DFT results

[r2SCAN] HfCuGeAs in P4/nmm: redness a* less yellowness b* = -0.9
[r2SCAN+rVV10] TlAg4Se3 in P4/mmm: redness a* less yellowness b* = -5.6
[r2SCAN] CsCl-type YS: redness a* less yellowness b* = -0.1
[r2SCAN] Ti5VC3 in C2/m: redness a* less yellowness b* = -8.0
[r2SCAN+rVV10] intermetallic MoNi8 in I4/mmm: redness a* less yellowness b* = -1.7
[r2SCAN] Li2Cu3Ge (lithium copper germanide) in R-3m: redness a* less yellowness b* = -1.6
[r2SCAN+rVV10] AuCu3-type ThSn3 in Pm-3m: redness a* less yellowness b* = -2.9
[r2SCAN] intermetallic V2Mn3Al in Cmmm: redness a* less yellowness b* = -0.3
[r2SCAN] intermetallic YZr3Ir2 in Fd-3m: redness a* less yellowness b* = 0.9
[r2SCAN] La3Mg4Si4 (lanthanum magnesium silicide) in Immm: redness a* less yellowness b* = 6.1
[r2SCAN] Zr4SiC3 in P63/mmc: redness a* less yellowness b* = -1.9
[r2SCAN] Nb2CuAl3 in R-3m: redness a* less yellowness b* = 3.8
[r2SCAN] intermetallic La3Bi7 in Cmmm: redness a* less yellowness b* = 1.7
[r2SCAN] VFeAs2 (vanadium iron arsenide) in P21/m, wavelength: 633, thickness: 10: redness a* less yellowness b* = -3.6
[r2SCAN] intermetallic FeCo5Ga4 in R-3m, wavelength: 633, thickness: 10: redness a* less yellowness b* = -12.1
[r2SCAN+rVV10] intermetallic MnFeAl in P63/mmc: redness a* less yellowness b* = -3.5
[r2SCAN] NpBi3 in Pm-3m: redness a* less yellowness b* = -2.7
[r2SCAN] A15 Nb3Sn in Pm-3n: redness a* less yellowness b* = 1.5
[r2SCAN+rVV10] PbHgS (lead mercury sulfide) in Cmme: redness a* less yellowness b* = 7.0
[r2SCAN] intermetallic V6MoMn in R-3m: redness a* less yellowness b* = -0.8